Computed values

V₂CrRbO₇ (P2/c), (11-2)-oriented surface, terminated by half a plane of O over half a plane of O and O, from the bulk band edges | HSE06 | VBM depth below vacuum: 7.51 eV
La3Mo4O16F (P-1), O on F's site | r2SCAN with HSE06 band edges | zero-phonon line for electron capture in charge state 0: 3.18 eV | Franck–Condon relaxation energy on electron trapping by the 0 charge state: 1.68 eV | mean phonon energy ħω for electron capture at q = 0: 51 meV | lower bound on the electron–phonon coupling strength (Huang–Rhys S) for electron capture at defect charge 0: 33.0 | configuration-coordinate crossing-point barrier for electron capture by the 0 charge state: 0.33 eV | emission maximum assuming radiative electron capture by a center of charge 0: 1.50 eV
Ga₂SiSe (I-42d), Si self-interstitial | r2SCAN with HSE06 band edges | (-1/-2) defect level above the top of the valence band: 1.26 eV | (-1/-2) defect level below the bottom of the conduction band: 0.49 eV
Sr6PdPt (Amm2) | r2SCAN+rVV10 | average volume per atom: 38.0 Å³/atom
LiCl, neutral Cl vacancy, rock-salt, charge 0, unpaired electrons: 1 | RPA+ on HSE06's orbitals (remark: this method missed its lab check) | E_form vs. ½ Cl₂(g): 5.18 eV
monoclinic HfO2 (P21/c), S on O's site next to interstitial Cu | HSE06 (remark: a level of S_O–Cu_i may be missing) | binding energy of the complex ((S_O–Cuᵢ)⁺⁴ formed from S_O⁺² + Cuᵢ⁺², positive if bound): -0.53 eV | binding energy of the complex ((S_O–Cuᵢ)⁺² formed from S_O⁰ + Cuᵢ⁺², positive if bound): 0.50 eV | binding energy of the complex ((S_O–Cuᵢ)⁺¹ formed from S_O⁰ + Cuᵢ⁺¹, positive if bound): 0.79 eV | binding energy of the complex ((S_O–Cuᵢ)⁻¹ formed from S_O⁰ + Cuᵢ⁻¹, positive if bound): 0.97 eV
Ta₂V₀.₂₅Fe₀.₇₅O₆ (P4₂/mnm), random alloy | r2SCAN+U | average volume per atom: 11.6 Å³/atom
Al₄RhLa₂Ge₂ (I4/mmm), (103)-oriented surface, terminated by La over Al | r2SCAN | surface energy γ: 1.40 J/m2